DFT results

BaTeS₃ [Pnma, No. 62] by G0W0@r2SCAN => p-type Fermi surface complexity factor Nv*K* from G0W0 3.1, mh* (G0W0, lightest direction) 0.79 mₑ, maximum directional hole effective mass (G₀W₀) 6.53 mₑ, assured p-type complexity factor calculated with G0W0 3.1, assured DOS mass md* for holes from G₀W₀ 2.72 mₑ
LuBi₃O₆ [R3̄, No. 148] by G0W0@r2SCAN => p-type Fermi surface complexity factor Nv*K* from G0W0 2.6, mh* (G0W0, lightest direction) 4.51 mₑ, maximum directional hole effective mass (G₀W₀) 10.96 mₑ, assured p-type complexity factor calculated with G0W0 2.0, assured DOS mass md* for holes from G₀W₀ 6.84 mₑ